First-principles data

compound; case; functional; r(H-Ge), bond formed, in the product geometry [Å]; r(Sb-Ge), bond formed, in the product geometry [Å]
(001)-(2×1) surface of Ge, clean away from the reaction site; "reaction SbH2* → SbH* + H* (decomposition of an adsorbed fragment; the group's H moves to a surface Ge atom that is two bonds from its site, and its Sb atom bonds to a surface Ge atom that is two bonds from its site) at the two atoms of one dimer (Ge-SbH2 and Ge-H), lateral cell area of 2.56 nm²"; r²SCAN+rVV10; 1.55; 2.77